Computed values

compound & case & theory & remark & ¹⁷O quadrupolar coupling constant C_Q [MHz] \\
\hline
amorphous In-Ga-Zn-O (In:Ga:Zn = 1:4:1) & O atom (bonded to 2 Ga and 1 Zn; 2.75 Å from the defect) at interstitial H (charge -1; as H on metal; nearest metals In at 1.7 Å, Ga at 2.6 Å, In at 2.7 Å, Ga at 2.8 Å and Zn at 2.8 Å) & LAK on r2SCAN geometries & such values missed their lab check; a learned potential made the glass; usually not the lowest form at this charge & 5.05 \\
amorphous In-Ga-Zn-O (In:Ga:Zn = 3:1:2) & O atom (bonded to 1 Ga and 3 Zn; 3.80 Å from the defect) at interstitial H (charge +1; as a hydroxyl; nearest metals Zn at 2.5 Å, In at 2.5 Å, In at 2.8 Å, In at 2.9 Å and Ga at 2.9 Å) & HSE06 on r2SCAN geometries & such values missed their lab check; a learned potential made the glass & -3.14 \\